[r2SCAN] Ca₃Sb₅AsO₁₈ [P321]: electron effective mass = 0.39 mₑ
[r²SCAN+D4] ScGeTe₃ [R-3]: electron effective mass = 0.80 mₑ